Y2H2BrI3 (P-6m2) (P3m1 order with 15% unlike pairs) was studied in r2SCAN+D3(BJ), where its formation energy per atom equals -1.67 eV per atom. Within hybrid DFT (HSE06), Ni5Cu2Sn (I4/mmm) is found to have a theoretical Eg of 0.00 eV. Rh2MnYLa (Pmmn) was studied in DFT (r2SCAN), where its formation energy per atom equals -0.67 eV per atom. Within revTPSS, Fe3As (Pm-3m) is found to have an atomic volume of 12.1 Å^3/atom.